Calculated properties

DFT (r2SCAN) predicts that the (10-10) surface plane of hafnium indium carbide MAX phase has a surface energy σ of 1.92 J m⁻².